DFT results

| compound | case | method | remark | quadrupole coupling C_Q of ¹⁷O [MHz] | field-gradient asymmetry η |
|---|---|---|---|---|---|
| a-InGaZnO4 (cooling rate 270 K/ps) | O atom (bonded to 1 In, 1 Ga and 2 Zn; 3.59 Å from the defect) at an O vacancy (charge 0; the missing O was bonded to 2 In and 1 Ga; nearest metals In at 1.7 Å, In at 2.1 Å, Ga at 2.4 Å, Ga at 3.1 Å and Ga at 3.4 Å) | DFT (r2SCAN) | such values missed their lab check; a learned potential made the glass; the structure isn't a minimum in HSE06 | 4.32 | 0.60 |